First-principles data

* SiH₃Cl(ads) → SiH₂Cl(ads) + H(ads) on TaSi₂(101̄2) (Si termination, Br precoverage 7.9 nm⁻²), A = 1.53 nm²: harmonic transition-state theory on optB88-vdW//rev-vdW-DF2 (remark: the same calculation in rev-vdW-DF2 missed its lab check on clean surfaces' barriers; the surface itself rearranges; an adsorbed state may be short-lived; the layer has a lower arrangement that the search missed; may include a further rebuilding of the surface) log10 of the forward rate constant in s⁻¹ (200 °C) -2.8, log10 of the forward rate constant in s⁻¹ (300 °C) -0.5, log10 of the forward rate constant in s⁻¹ (400 °C) 1.2
* the reaction Ir(acac)3* → Ir(CH3C(O)CC(CH3)O)(acac)2* + H* on Ir(111) precovered with 3.7 CH3 per nm², 1.61 nm² cell, acac: acetylacetonate: harmonic transition-state theory on rev-vdW-DF2 (remark: this method missed its lab check on clean surfaces' barriers; may be too fast, as any rise to the separated fragments isn't counted) log10 of the forward rate constant in s⁻¹ (200 °C) 10.0, log10 of the forward rate constant in s⁻¹ (300 °C) 10.6, log10 of the forward rate constant in s⁻¹ (400 °C) 11.0
* *MoF₆ → *MoF₅ + *F on Mo₅Si₃(110) (Si-terminated): harmonic transition-state theory on r2SCAN+rVV10//rev-vdW-DF2 (remark: the same calculation in rev-vdW-DF2 missed its lab check on barriers; the saddle is mainly another motion than the bond's breaking; further bonds break past the saddle) log10 of the forward rate constant in s⁻¹ (200 °C) 6.5, log10 of the forward rate constant in s⁻¹ (300 °C) 7.6, log10 of the forward rate constant in s⁻¹ (400 °C) 8.3, log10 of the backward rate constant in s⁻¹ (300 °C, per site at unit coverages) -1.2, log10 of the reaction probability per collision from the gas (300 °C) 0.0
* the reaction RhCl(CO)2* → Rh(CO)2* + Cl* on Si-terminated MnP-type RhSi(011) (axes b < a < c) precovered with 12.6 H per nm², 1.58 nm² cell: harmonic transition-state theory on r2SCAN+rVV10//rev-vdW-DF2 (remark: the same calculation in rev-vdW-DF2 missed its lab check on clean surfaces' barriers; the layer rearranges into a higher form than its reference, and a lower one may exist; it may split as it lands; may be too fast, as any rise to the separated fragments isn't counted) log10 of the forward rate constant in s⁻¹ (200 °C) 6.9, log10 of the forward rate constant in s⁻¹ (300 °C) 7.9, log10 of the forward rate constant in s⁻¹ (400 °C) 8.5
* the reaction Cu(CH3C(CH2)CH3)* → Cu* + CH3C(CH2)CH3* on Al/Cu-terminated θ-CuAl2(101): harmonic transition-state theory on r2SCAN+rVV10//rev-vdW-DF2 (remark: the same calculation in rev-vdW-DF2 missed its lab check on barriers) log10 of the forward rate constant in s⁻¹ (200 °C) 6.2, log10 of the forward rate constant in s⁻¹ (300 °C) 7.2, log10 of the forward rate constant in s⁻¹ (400 °C) 8.0, log10 of the backward rate constant in s⁻¹ (300 °C, per site at unit coverages) 8.4
* H–N bond cleavage in NH* on Al-terminated D0₂₃-ZrAl₃(110): harmonic transition-state theory on optB88-vdW//rev-vdW-DF2 (remark: the same calculation in rev-vdW-DF2 missed its lab check on barriers) log10 of the forward rate constant in s⁻¹ (200 °C) -0.4, log10 of the forward rate constant in s⁻¹ (300 °C) 2.0, log10 of the forward rate constant in s⁻¹ (400 °C) 3.7, log10 of the backward rate constant in s⁻¹ (300 °C, per site at unit coverages) 2.1
* CH₂CCH₂ + O → CH₂CCH + OH reaction with all species adsorbed on Pt(111): harmonic transition-state theory on r2SCAN+rVV10//rev-vdW-DF2 (remark: the same calculation in rev-vdW-DF2 missed its lab check on barriers) log10 of the forward rate constant in s⁻¹ (200 °C, per site at unit coverages) -0.9, log10 of the forward rate constant in s⁻¹ (300 °C, per site at unit coverages) 1.5, log10 of the forward rate constant in s⁻¹ (400 °C, per site at unit coverages) 3.2, log10 of the backward rate constant in s⁻¹ (300 °C, per site at unit coverages) 1.9
* Mo(C₆H₆)₂(NH₃)* → Mo(C₆H₆)(NH₃)* + C₆H₆* on the Mo/N-terminated β-Mo₂N(001) surface: harmonic transition-state theory on optB88-vdW//rev-vdW-DF2 (remark: the same calculation in rev-vdW-DF2 missed its lab check on barriers; an adsorbate's ring lies on the surface, and has nearly left its metal) log10 of the forward rate constant in s⁻¹ (200 °C) 7.1, log10 of the forward rate constant in s⁻¹ (300 °C) 8.3, log10 of the forward rate constant in s⁻¹ (400 °C) 9.1
* Cl abstraction from adsorbed SiCl₃N(C(CH₃)(NCH₃))(CH₃), giving SiCl₂N(C(CH₃)(NCH₃))(CH₃)* and Cl*, on Ni/Si-terminated NiSi(010) (axes b < a < c): harmonic transition-state theory on optB88-vdW//rev-vdW-DF2 (remark: the same calculation in rev-vdW-DF2 missed its lab check on barriers; a lower, chelated state may have been missed; the saddle is mainly another motion than the bond's breaking) log10 of the forward rate constant in s⁻¹ (200 °C) 6.4, log10 of the forward rate constant in s⁻¹ (300 °C) 7.5, log10 of the forward rate constant in s⁻¹ (400 °C) 8.3
* reaction Si2Cl6* → 2 SiCl3* on Si-terminated IrSi(011) (axes b < a < c) precovered with 3.8 PF3 per nm², A = 1.57 nm²: harmonic transition-state theory on optB88-vdW//rev-vdW-DF2 (remark: the same calculation in rev-vdW-DF2 missed its lab check on clean surfaces' barriers; only an estimate, as no saddle converged; may be too fast, as any rise to the separated fragments isn't counted) log10 of the forward rate constant in s⁻¹ (200 °C) -11.5, log10 of the forward rate constant in s⁻¹ (300 °C) -7.5, log10 of the forward rate constant in s⁻¹ (400 °C) -4.6, log10 of the reaction probability per collision from the gas (300 °C, if the layer doesn't block it) -18.2
* the reaction CHCHCCHCHCHCO* → CHCHCHCCHCH* + CO* on Rh(100): harmonic transition-state theory on rev-vdW-DF2 (remark: this method missed its lab check on barriers) log10 of the forward rate constant in s⁻¹ (200 °C) 4.4, log10 of the forward rate constant in s⁻¹ (300 °C) 6.1, log10 of the forward rate constant in s⁻¹ (400 °C) 7.2, log10 of the backward rate constant in s⁻¹ (300 °C, per site at unit coverages) 1.7
* CHCCHC* → CCHCC* + H* on Si-terminated HfSi(210) (b < c < a): harmonic transition-state theory on rev-vdW-DF2 (remark: this method missed its lab check on barriers) log10 of the forward rate constant in s⁻¹ (200 °C) 2.2, log10 of the forward rate constant in s⁻¹ (300 °C) 4.2, log10 of the forward rate constant in s⁻¹ (400 °C) 5.6, log10 of the backward rate constant in s⁻¹ (300 °C, per site at unit coverages) 7.9